polar orthorhombic (Pca21) HfO2 with La on 6.25% of the cation sites and Ta on 6.25% of the cation sites, (001) film at -2% biaxial strain, one quasi-random Hf28La2Ta2O64 cell, uniform polarization reversal through the tetragonal structure | r2SCAN meta-GGA (remark: the same calculation in r2SCAN+rVV10 missed its lab check; real films switch at far lower fields) | homogeneous-switching coercive field from the path's steepest slope, forward 15.6 MV/cm | intrinsic switching field from the maximum slope of the energy path, backward 15.4 MV/cm
HfO4Zr in Pc, H in an interstitial position neighboring Sr substituting for Hf (H_i–Sr_Hf), polar orthorhombic phase, alternating Hf/Zr (001) layers, charge state 0, S = 1/2, approximately C1 symmetry | PBEsol on HSE06 geometries (remark: this charge is never the stable one) | total spin population on the H atoms 0.00 electrons | total spin population on the Hf atoms -0.01 electrons | total spin population on the O atoms 0.99 electrons | total spin population on the Sr atoms 0.02 electrons | total spin population on the Zr atoms 0.00 electrons
cubic rocksalt (B1) GaN with zinc and molybdenum substituting 37.5% and 12.5% of the cations, respectively, no applied stress, one SQS realization with cell contents Ga24Zn18Mo6N48 | HSE06 on r2SCAN+rVV10 geometries (remark: this method missed its lab check) | calculated Eg (counting any defect levels) 1.7 eV
excess sulfur atom in a-Ru50Ta50, in one cell, at the highest saddle of the easiest endless path, with nearby atoms Ru 2.15, Ru 2.21, Ta 2.37, Ru 2.38, Ta 2.52, Ta 2.55, Ta 2.71 Å away | r2SCAN meta-GGA (remark: a learned potential made the glass) | S Bader charge -1.04 e | approximate V̄_S per atom 16.7 Å3 | max. host atom displacement (Ru moves most) 0.81 angstrom
zircon-type HfO4Si, Si on the Hf site neighboring Si on the Hf site (Si_Hf–Si_Hf), charge +1, spin 1/2, about C1 symmetry, nucleus: Si with 4 O at 1.60 to 1.71 Å, part of the defect, 7.07 Å from the atom with the most spin | HSE06 hybrid DFT (remark: the isotropic part lacks core polarization) | smallest-magnitude principal value of the ²⁹Si hyperfine tensor 0.01 MHz | ²⁹Si A-tensor principal component of second-largest magnitude 0.06 MHz | ²⁹Si HF tensor principal value Aii (largest in magnitude) -0.07 MHz
the reaction Si3H8* → SiH3SiHSiH3* + H* on Si-terminated TaSi2(10-12) precovered with 7.9 CH3 per nm², 1.53 nm² cell | harmonic transition-state theory on rev-vdW-DF2 (remark: this method missed its lab check on clean surfaces' barriers; the surface itself rearranges; the layer rearranges into a higher form than its reference, and a lower one may exist; an adsorbed state may be short-lived; the layer has a lower arrangement that the search missed; the saddle has no imaginary mode on a rigid slab; counts from the reactant's rearranged layer; the top may be too high, as its layer is in a higher form than the reactant's; the saddle is mainly another motion than the bond's breaking; further bonds break past the saddle) | base-10 logarithm of the per-site reverse rate constant in s⁻¹ at 300 °C and unit coverages -5.5
a-Al2O3-coated a-InGaZnO4, Zn atom (bonded to 4 O at 1.95 to 2.17 Å and 1 F at 2.11 Å; bonded to the added F; 4.0 Å into the amorphous InGaZnO4 from the interface) at Sn on Ga's site with added F (charge 0; 2.8 Å into the amorphous InGaZnO4 from the interface) in a stack | HSE06 ΔSCF (remark: atoms' shifts narrowly missed their lab check; one small model of the interface; includes a wider rearrangement of the stack) | zinc 2p binding energy minus its average over the interior of the amorphous InGaZnO4 lacking the defect -0.36 eV
AbbA/CaB-stacked HfSSe over GaSe (S, Hf and Se planes from the bottom up), site letters run upward, cations lowercase and anions uppercase, layers constrained to equal in-plane lattice constants | DFT-LDA (remark: not checked against measurements) | relative energy (AbbA BcA stacking taken as zero) 20.24 meV per unit cell | interlayer separation measured between the facing planes of atoms 3.064 angstrom | dipole potential step (upper vacuum relative to lower vacuum) -35.3 mV | in-plane rigid-layer mode frequency 9.6 cm^-1 | rigid-layer LBM frequency 25.5 cm^-1
single Mg adatom on Ru(0001), with a quarter layer of O in hcp hollows (2×2), no reaction with the surface | r2SCAN+rVV10 (remark: this method missed its lab check; the slab's magnetism may be an artefact) | adatom binding energy Eb, free-atom reference (positive = bound) 2.51 eV
bare Ge(100) with asymmetric dimers in a p(2×2) arrangement, reaction AlMe3 → AlMe2* + Me* (dissociative adsorption), 1.28 nm² supercell | r2SCAN+rVV10 | formed Al-Ge bond length in the final state (FS) 2.46 angstrom | formed C-Ge bond length in the final state (FS) 1.97 angstrom
WSe2, recoiling Se atom, 2H polytype, bonded to 3 W, 150-atom cell at 0 K, at r2SCAN+rVV10's lattice, kicked about 3° off the line of one of its bonds, towards that neighbour, 3° from pointing at a bonded neighbour, 46° from the c axis, on a line that passes 0.1 Å from the W atom 2.5 Å ahead, one trajectory after a recoil of 35.7 eV | r2SCAN molecular dynamics | recoil atom kinetic energy after 63.45 fs 6.27 eV | recoil atom kinetic energy after 93.94 fs 2.69 eV | recoil atom kinetic energy after 137.82 fs 0.37 eV | recoil atom kinetic energy after 208.29 fs 1.14 eV | recoil atom kinetic energy after 310.75 fs 0.64 eV | recoil atom kinetic energy after 465.52 fs 0.81 eV
In-Zn-O in the amorphous phase (In:Zn at. ratio 2:1), In atom (bonded to 4 O; to 5 O without the defect; 3.18 Å from the defect) at interstitial H (charge -1; as a hydroxyl; nearest metals Zn at 2.4 Å, In at 2.5 Å, Zn at 2.6 Å, In at 2.8 Å and In at 3.1 Å) | r2SCAN meta-GGA (remark: not checked against measurements; a learned potential made the glass; metals trap two of the electrons, and in HSE06 such forms are almost never as stable as charge +1; includes a lasting rearrangement of the glass; without the cell's charged background, about 0.2 eV higher per unit of positive charge; with the core hole its sign may differ) | In 1s binding energy shift in the initial-state approximation, relative to the In mean in the pristine film -0.26 eV | initial-state contribution to the In 1s binding energy shift, referenced to the same atom with no defect present 0.13 eV
hexagonal GaN, Be in an interstitial position neighboring Be substituting for Ga (Be_i–Be_Ga), charge +1, Cs symmetry, local vibrational mode: the 10th highest of 10, shared by the defect's Be and Be, in a phonon gap | r2SCAN meta-GGA (remark: its lab check passed, but had no case like this) | vibrational frequency in the harmonic approximation 371 cm^-1
hydroxylated m-HfO2(001) surface with 7.6 nm⁻² of bridging OH, reaction O-H* + O-SiH2(NEt2)* → (O)2SiH2* + HNEt2 (later ligand exchange; following O-H* + SiH2(NEt2)2 → O-SiH2(NEt2)* + HNEt2; the grafted Si is bonded to one O of the surface), cell area 1.06 nm² | transition-state theory on rev-vdW-DF2//r2SCAN+rVV10 (remark: r2SCAN+rVV10 missed its lab check on barriers) | log10 of the barrier-crossing rate constant (k in s⁻¹) at 100 °C 1.8 | log10 of the barrier-crossing rate constant (k in s⁻¹) at 200 °C 4.1 | log10 of the barrier-crossing rate constant (k in s⁻¹) at 300 °C 5.6 | log10 of the barrier-crossing rate constant (k in s⁻¹) at 400 °C 6.6
(101) face of α-cristobalite (SiO2) bearing 4.9 single silanols (≡Si–OH) per square nanometre, reaction O-H* + O-Sn(NMe2)3* → (O)2Sn(NMe2)2* + HNMe2 (later ligand exchange; following O-H* + Sn(NMe2)4 → O-Sn(NMe2)3* + HNMe2; the grafted Sn is bonded to one O of the surface), cell area 1.63 nm² | r2SCAN+rVV10 | μ_after − μ_before for the surface in this step (per cell, outward component, without any gaseous product) -0.33 e Å
B1 MgO, B substituting for Mg neighboring Al substituting for Mg (B_Mg–Al_Mg), charge +2, Cs symmetry, atom: the defect's Al, with 6 O as neighbours | r2SCAN meta-GGA | on-site IFC along the stiffest principal axis (rest of the lattice fixed) 17.4 eV/Å² | intermediate principal value of the onsite force-constant tensor Φii (all other atoms clamped) 16.9 eV/Å² | on-site force constant along the softest direction (all other atoms fixed) 14.5 eV/Å²
antiferrodistortive O3SrTi, Au substituting for Ti (Au_Ti), overall spin moment 0 μB when the defect charge is +1, 1 μB when it is 0 | r2SCAN meta-GGA (remark: one charge is never the lowest (negative U); depends on the cell's size; may include a distortion of the host itself; such values missed their lab check) | relaxation energy in charge state +1, from the equilibrium geometry of charge state 0 1.16 eV | Huang–Rhys factor for lattice relaxation after the charge-state change 0 → +1, evaluated in charge state +1 56 | effective vibrational quantum ħΩ at charge +1 along the generalized coordinate Q between charge states +1 and 0 16 meV | relaxation energy in charge state 0, from the equilibrium geometry of charge state +1 1.11 eV | Huang–Rhys factor for lattice relaxation after the charge-state change +1 → 0, evaluated in charge state 0 50 | effective vibrational quantum ħΩ at charge 0 along the generalized coordinate Q between charge states +1 and 0 17 meV
amorphous In2O3, In atom (bonded to 5 O at 2.06 to 2.23 Å), defect-free, melt-quenched sample 5 | LAK on r2SCAN geometries (remark: such values missed their lab check, which had only other elements; a learned potential made the glass) | C_Q (e²qQ/h) of ¹¹⁵In -252 MHz
Dy2O3 in Ia-3, Ni in an interstitial position (Ni_i) | r2SCAN with HSE06 band edges (remark: a lower state may be missing; a further charge may be stable) | lowest thermodynamically stable charge state 0.00 e
abstraction B(CH3)3(g) + O(g) → B(CH2)(CH3)2(g) + OH(g) | transition-state theory with Eckart tunneling on PBE0-D3(BJ)//ωB97X-D3(BJ) | common logarithm of the high-pressure limiting rate coefficient in cm³ molecule⁻¹ s⁻¹ at 100 °C -11.4 | common logarithm of the high-pressure limiting rate coefficient in cm³ molecule⁻¹ s⁻¹ at 200 °C -11.4 | common logarithm of the high-pressure limiting rate coefficient in cm³ molecule⁻¹ s⁻¹ at 300 °C -11.4 | common logarithm of the high-pressure limiting rate coefficient in cm³ molecule⁻¹ s⁻¹ at 400 °C -11.3
MeOH adsorbed on hydroxylated α-Al2O3(0001), with 5.1 terminal OH and 5.1 bridging OH per nm², coverage 0.73 per nm², intact | ωB97M-V//r2SCAN+rVV10 (remark: not checked against measurements; a bond of the surface opens) | adsorption energy (negative if bound) -1.07 eV
In-Zn-O in the amorphous phase (In:Zn at. ratio 1:2), O atom (bonded to 4 Zn; 2.62 Å from the defect) at interstitial H (charge -1; as a hydroxyl; nearest metals Zn at 2.4 Å, Zn at 2.5 Å, Zn at 2.5 Å, Zn at 2.5 Å and In at 3.1 Å) | r2SCAN meta-GGA (remark: such values missed their lab check; a learned potential made the glass; it may ionize in a larger cell; metals trap two of the electrons, and in HSE06 such forms are almost never as stable as charge +1; includes a lasting rearrangement of the glass) | ¹⁷O quadrupolar coupling constant C_Q -3.14 MHz | asymmetry parameter η of the electric field gradient tensor 0.61
rhombohedral MoS2, Zr substituting for Mo (Zr_Mo), μi = μi(pure element) for every species | HSE06 hybrid DFT (remark: a hybrid suits this metal reservoir poorly; not checked against measurements) | defect formation energy at the valence band maximum (q = -2) 0.00 eV
amorphous In-Ga-Zn-O (In:Ga:Zn = 2:1:1), In atom (neighbours O at 2.06, 2.15, 2.20 and 2.25 Å; H at 1.77 Å; nearest metal Zn at 3.03 Å; 1.77 Å from the defect) at an O vacancy with one H 2.6 Å away (charge -1; as H on metal; the missing O was bonded to 2 In and 2 Zn; the metals nearest to the vacant site are Zn at 1.6 Å, In at 1.9 Å, In at 2.1 Å, Zn at 2.5 Å and Zn at 3.5 Å) | LAK ΔSCF on r2SCAN geometries (remark: not checked against measurements; a learned potential made the glass; metals trap two of the electrons, and in HSE06 such forms are almost never as stable as charge +1; without the cell's charged background, about 0.2 eV higher per unit of positive charge) | XPS chemical shift ΔEb of the In 3d level relative to its mean in the defect-free film -0.08 eV
hydroxylated m-ZrO2(-111) surface with 4.5 nm⁻² of bridging OH, reaction O-H* + MgCp2 → O-Mg(C5H5)* + CpH (first ligand exchange), cell area 1.33 nm² | HSE06-D3(BJ)//r2SCAN+rVV10 (remark: r2SCAN+rVV10 missed its lab check on barriers; a higher saddle may lie on the way) | ΔETS (vs. separated reactants) -1.25 eV | transition-state energy relative to the adsorbed products 0.42 eV
TiTaN2 in I41/amd, H trapped at a vacancy of N, H next to 3 Ti and 3 Ta | PBEsol on rescaled r2SCAN geometries (remark: not checked against measurements; the real crystal is probably full of vacancies, unlike this ideal one) | vacancy trapping energy of interstitial hydrogen neglecting zero-point energy (positive when trapping is favorable) 2.79 eV | H–vacancy binding energy (relative to interstitial H, positive for attraction, with r2SCAN ZPE correction) 2.89 eV
clean, distorted cubic TaN(100) surface, C atom (bonded to N and 5 Ta of the surface) of reacted CF (split into C (on N and Ta) and F (on Ta)), areal coverage of 0.65 per square nanometer | PBEsol ΔSCF on r2SCAN+rVV10 geometries (remark: not checked against measurements; the thin slab distorts; the surface is metastable, as it has a lower form; the slab is probably too thin, so it may be 0.4 eV off; other products may be lower) | C 1s BE shift from C with 4 bonded H neighbors in CH4 vapor (WF of the adsorbate-free surface added) -2.96 eV
In-Ga-O in the amorphous phase (In:Ga at. ratio 2:1), In atom (bonded to 5 O; 3.76 Å from the defect) at interstitial H (charge -1; as H on metal; nearest metals In at 1.8 Å, Ga at 2.5 Å, Ga at 2.8 Å, Ga at 2.9 Å and Ga at 3.0 Å) | LAK on r2SCAN geometries (remark: such values missed their lab check, which had only other elements; a learned potential made the glass; usually not the lowest form at this charge; includes a lasting rearrangement of the glass) | C_Q (e²qQ/h) of ¹¹⁵In 185 MHz
F/Mo(100) at a coverage of 1.3 atoms/nm², recoil ejection of F from the surface, 5.767 eV F recoil perpendicular to and away from the surface, outermost site, 2 F–Mo surface bonds, cell area 0.79 nm², 0 K, one run | r2SCAN molecular dynamics (remark: the fragment may still share charge with the slab where its flight was stopped) | height gained by the fluorine atom after 7.25 fs 0.54 angstrom | height gained by the fluorine atom after 15.54 fs 1.07 angstrom | height gained by the fluorine atom after 23.63 fs 1.51 angstrom | height gained by the fluorine atom after 35.03 fs 2.04 angstrom | height gained by the fluorine atom after 48.22 fs 2.58 angstrom
4H-CSi in P6_3mc, O in an interstitial position neighboring H in an interstitial position (O_i–H_i), net magnetization 1 μB (q = 0), 0 μB (q = -1), metastable geometry for q = 0 | r2SCAN meta-GGA (remark: one charge is never the lowest (negative U); from an extrapolated curve; such values missed their lab check) | relaxation energy in charge state 0, from the equilibrium geometry of charge state -1 0.38 eV | Huang–Rhys factor for lattice relaxation after the charge-state change -1 → 0, evaluated in charge state 0 5.0
Ge–O bond cleavage in Ge(OH)3-OGe(OH)3 (a cluster model of GeO2) by H3PO4 in aqueous solution, with 2 extra explicit water molecules and 1 M etchant, via an associative route | ωB97M-V/C-PCM//B3LYP-D4 (remark: this method missed its lab check; the change with temperature is unreliable) | log10 of the pseudo-first-order Eyring rate constant per bond in s⁻¹ at 80 °C and 1 mol/L etchant 6.1 | log10 of the pseudo-first-order Eyring rate constant per bond in s⁻¹ at 160 °C and 1 mol/L etchant 5.1
an O vacancy with added 2 F near the interface of Si4O5N2 on Si(001), 0.6 Å into the Si from interface 2 | HSE06 hybrid DFT (remark: one site in one model; a nearby site is lower; a lower state of another sort isn't counted; not checked against measurements) | binding energy of 2 F relative to free atoms (positive = bound), in charge state 0 before and after 8.88 eV | binding energy vs. 2 free F atoms (bound if > 0), Fermi energy at the valence-band maximum of Si 8.88 eV | energy to remove 2 F atoms to the free-atom limit, Fermi level at the Si midgap 8.88 eV | binding energy relative to 2 free F atoms (positive if bound), Fermi level at the CBM of Si 8.88 eV